Computed values

| Compound | Symmetry | Functional | Result |
|---|---|---|---|
| Co2Rh9Pt | P4/mmm | r²SCAN | theoretical electronic band gap 0.0 eV |
| CaTa4S8 | P63/mmc | r²SCAN | Ca-site V_zz -2.85 ×10²¹ V/m²; Ca-site field-gradient asymmetry parameter 0.00; absolute value of eQV_zz/h at the calcium nucleus 2.81 MHz; highest Ca NQR frequency 0.603 MHz |